Calculated properties

Task: estimate the harmonic transition-state theory on r2SCAN+rVV10//rev-vdW-DF2 result for N2O(a) → NO(a) + N(a) on the Ir(111) surface with a preadsorbed chlorine density of 7.8 atoms/nm² (1.03 nm² surface supercell) (remark: the same calculation in rev-vdW-DF2 missed its lab check on clean surfaces' barriers; the search may have missed a lower arrangement of the layer; an earlier saddle may be higher).
Answer: log10 of the forward rate constant in s⁻¹ (200 °C) -0.6, log10 of the forward rate constant in s⁻¹ (300 °C) 1.3, log10 of the forward rate constant in s⁻¹ (400 °C) 2.6 and log10 of the reaction probability per collision from the gas (300 °C, if the layer doesn't block it) -11.2

Q: What does harmonic transition-state theory on optB88-vdW//rev-vdW-DF2 give for the reaction Rh(hfac)(CO)2* → Rh(CO)2* + hfac* on Rh(211) precovered with 4.5 Si per nm² (1.78 nm² cell, hfac: hexafluoroacetylacetonate) (remark: the same calculation in rev-vdW-DF2 missed its lab check on clean surfaces' barriers; DFT didn't follow the whole path; may be too fast, as any rise to the separated fragments isn't counted)?
A: The log10 of the forward rate constant in s⁻¹ (200 °C) is 8.2, the log10 of the forward rate constant in s⁻¹ (300 °C) is 9.0, the log10 of the forward rate constant in s⁻¹ (400 °C) is 9.6 and the log10 of the reaction probability per collision from the gas (300 °C) is 0.0.

Task: estimate the harmonic transition-state theory on RPBE//rev-vdW-DF2 result for the reaction MoO2(acac)2* → MoO(acac)2* + O* on Mo(110) precovered with 9.1 O per nm² (1.75 nm² cell, acac: acetylacetonate) (remark: the saddle is mainly another motion than the bond's breaking; may be too fast, as any rise to the separated fragments isn't counted).
Answer: log10 of the forward rate constant in s⁻¹ (200 °C) 6.4, log10 of the forward rate constant in s⁻¹ (300 °C) 7.5, log10 of the forward rate constant in s⁻¹ (400 °C) 8.4 and log10 of the reaction probability per collision from the gas (300 °C, if the layer doesn't block it) -3.8

Q: What does harmonic transition-state theory on r2SCAN+rVV10//rev-vdW-DF2 give for the reaction Al(dmap)* → Al* + dmap* on Al/Cu-terminated θ-CuAl2(101) (dmap: 1-dimethylamino-2-propoxide) (remark: the same calculation in rev-vdW-DF2 missed its lab check on barriers; the saddle has no imaginary mode on a rigid slab)?
A: The log10 of the forward rate constant in s⁻¹ (200 °C) is 0.7, the log10 of the forward rate constant in s⁻¹ (300 °C) is 2.9, the log10 of the forward rate constant in s⁻¹ (400 °C) is 4.4 and the log10 of the backward rate constant in s⁻¹ (300 °C, per site at unit coverages) is 7.0.

Q: What does harmonic transition-state theory on optB88-vdW//rev-vdW-DF2 give for the reaction Al(CH3CH(CH2)CH3)2(Me-amd)* → Al(CH3CH(CH2)CH3)2* + Me-amd* on Al-terminated NiAl(100) (Me-amd: N,N'-dimethylacetamidinate) (remark: the same calculation in rev-vdW-DF2 missed its lab check on barriers)?
A: The log10 of the forward rate constant in s⁻¹ (200 °C) is 9.0, the log10 of the forward rate constant in s⁻¹ (300 °C) is 9.9, the log10 of the forward rate constant in s⁻¹ (400 °C) is 10.5, the log10 of the backward rate constant in s⁻¹ (300 °C, per site at unit coverages) is 6.3 and the log10 of the reaction probability per collision from the gas (300 °C) is 0.0.

Q: What does harmonic transition-state theory on RPBE//rev-vdW-DF2 give for the reaction CN* → C* + N* on Ru/Si-terminated CsCl-type RuSi(110) precovered with 14.4 Si per nm² (0.97 nm² surface supercell) (remark: the surface itself rearranges; an adsorbed state may be short-lived; only an estimate, as no saddle converged)?
A: The log10 of the forward rate constant in s⁻¹ (200 °C) is -9.7, the log10 of the forward rate constant in s⁻¹ (300 °C) is -6.1 and the log10 of the forward rate constant in s⁻¹ (400 °C) is -3.5.

Task: estimate the harmonic transition-state theory on rev-vdW-DF2 result for the reaction cyclo[CCCHCHCHCH]* → CCHCHCHCHC* on Mo/Si-terminated tetragonal MoSi2(110) (remark: this method missed its lab check on barriers).
Answer: log10 of the forward rate constant in s⁻¹ (200 °C) -7.1, log10 of the forward rate constant in s⁻¹ (300 °C) -3.5, log10 of the forward rate constant in s⁻¹ (400 °C) -0.9 and log10 of the backward rate constant in s⁻¹ (300 °C) -4.3

Task: estimate the harmonic transition-state theory on optB88-vdW//rev-vdW-DF2 result for Si2Cl6* dissociation to 2 SiCl3* on Si-terminated C54-phase TiSi2(111) with a CH3 coverage of 8.8 nm⁻² (1.36 nm² surface supercell) (remark: the same calculation in rev-vdW-DF2 missed its lab check on clean surfaces' barriers; the surface itself rearranges; the layer rearranges into a higher form than its reference, and a lower one may exist; may include a further rebuilding of the surface; only an estimate, as no saddle converged; may be too fast, as any rise to the separated fragments isn't counted).
Answer: log10 of the forward rate constant in s⁻¹ (200 °C) -39.2, log10 of the forward rate constant in s⁻¹ (300 °C) -30.3, log10 of the forward rate constant in s⁻¹ (400 °C) -24.1 and log10 of the reaction probability per collision from the gas (300 °C, if the layer doesn't block it) -42.3

Q: What does harmonic transition-state theory on r2SCAN+rVV10//rev-vdW-DF2 give for the reaction Ru(dmbd)(CO)3* → Ru(dmbd)(CO)2* + CO* on Ru(10-15) precovered with 1.2 dmbd per nm² (1.69 nm² cell, dmbd: 2,3-dimethylbutadiene) (remark: the same calculation in rev-vdW-DF2 missed its lab check on clean surfaces' barriers; an adsorbed state may be short-lived; only an estimate, as no saddle converged; may be too fast, as any rise to the separated fragments isn't counted)?
A: The log10 of the forward rate constant in s⁻¹ (200 °C) is 8.1, the log10 of the forward rate constant in s⁻¹ (300 °C) is 8.7 and the log10 of the forward rate constant in s⁻¹ (400 °C) is 9.1.

Task: estimate the harmonic transition-state theory on optB88-vdW//rev-vdW-DF2 result for splitting of HfH(NH2)Cl2* into HfHCl2* + NH2* on the mixed hafnium/nitrogen-terminated HfN(100) surface (remark: the same calculation in rev-vdW-DF2 missed its lab check on barriers).
Answer: log10 of the forward rate constant in s⁻¹ (200 °C) -3.3, log10 of the forward rate constant in s⁻¹ (300 °C) -0.5, log10 of the forward rate constant in s⁻¹ (400 °C) 1.5 and log10 of the backward rate constant in s⁻¹ (300 °C, per site at unit coverages) 9.9

Task: estimate the harmonic transition-state theory on rev-vdW-DF2 result for the dissociation of adsorbed SiI2OCH3 into adsorbed CH3O and SiI2 on Si-terminated ZrSi2(021) (lattice parameters c < a < b) (remark: this method missed its lab check on barriers; a lower path, on which other bonds change too, may exist).
Answer: log10 of the forward rate constant in s⁻¹ (200 °C) 3.9, log10 of the forward rate constant in s⁻¹ (300 °C) 5.5, log10 of the forward rate constant in s⁻¹ (400 °C) 6.6 and log10 of the backward rate constant in s⁻¹ (300 °C, per site at unit coverages) 1.5

Task: estimate the harmonic transition-state theory on rev-vdW-DF2 result for the reaction TiCpCl3* → TiCl3* + (Cp)* on Al-terminated γ-TiAl(110) precovered with 3.7 CH3CH(CH2)CH3 per nm² (1.37 nm² cell) (remark: this method missed its lab check on clean surfaces' barriers; the surface itself rearranges; the layer rearranges into a higher form than its reference, and a lower one may exist; may include a further rebuilding of the surface; no saddle, and the path may rise further; may be too fast, as any rise to the separated fragments isn't counted).
Answer: log10 of the forward rate constant in s⁻¹ (200 °C) -5.3, log10 of the forward rate constant in s⁻¹ (300 °C) -2.3, log10 of the forward rate constant in s⁻¹ (400 °C) -0.2 and log10 of the reaction probability per collision from the gas (300 °C, if the layer doesn't block it) -15.4

Task: estimate the harmonic transition-state theory on rev-vdW-DF2 result for the surface reaction H2* + F* → HF* + H* on the Al/Ru-terminated RuAl(110) surface (remark: this method missed its lab check on barriers; DFT didn't follow the whole path; the saddle is mainly another motion than the bond's breaking).
Answer: log10 of the forward rate constant in s⁻¹ (200 °C, per site at unit coverages) 1.6, log10 of the forward rate constant in s⁻¹ (300 °C, per site at unit coverages) 3.6, log10 of the forward rate constant in s⁻¹ (400 °C, per site at unit coverages) 5.0 and log10 of the backward rate constant in s⁻¹ (300 °C, per site at unit coverages) 9.9

Task: estimate the harmonic transition-state theory on r2SCAN+rVV10//rev-vdW-DF2 result for the reaction SiCl3N(C(CH3)(NCH3))(CH3)* → Me-amd* + SiCl3* on Ni/Si-terminated NiSi(010) (axes b < a < c) (Me-amd: N,N'-dimethylacetamidinate) (remark: the same calculation in rev-vdW-DF2 missed its lab check on barriers; a lower, chelated state may have been missed; the saddle is mainly another motion than the bond's breaking).
Answer: log10 of the forward rate constant in s⁻¹ (200 °C) -0.3, log10 of the forward rate constant in s⁻¹ (300 °C) 2.0 and log10 of the forward rate constant in s⁻¹ (400 °C) 3.6

Q: What does harmonic transition-state theory on rev-vdW-DF2 give for the surface reaction SiCl4* → SiCl3* + Cl* on silicon-terminated CoSi2(111) precovered with 3.6 CO/nm² (1.12 nm² surface supercell) (remark: this method missed its lab check on clean surfaces' barriers; may be too fast, as any rise to the separated fragments isn't counted)?
A: The log10 of the forward rate constant in s⁻¹ (200 °C) is -0.5, the log10 of the forward rate constant in s⁻¹ (300 °C) is 1.8, the log10 of the forward rate constant in s⁻¹ (400 °C) is 3.4 and the log10 of the reaction probability per collision from the gas (300 °C, if the layer doesn't block it) is -10.3.

Q: What does harmonic transition-state theory on RPBE//rev-vdW-DF2 give for the HI* to H* + I* step over Si-terminated NbSi2(10-12) pre-covered by F at 7.8 per nm² (1.53 nm² surface supercell) (remark: the surface itself rearranges; the layer rearranges into a lower form than its reference; the layer has a lower arrangement that the search missed; the barrier may be too high, as the path starts above the reactants' lowest state; counts from the reactant's rearranged layer; the top may be too high, as its layer is in a higher form than the reactant's; the reactant is unbound in this method, so this means little)?
A: The log10 of the forward rate constant in s⁻¹ (200 °C) is 4.9, the log10 of the forward rate constant in s⁻¹ (300 °C) is 6.3 and the log10 of the forward rate constant in s⁻¹ (400 °C) is 7.3.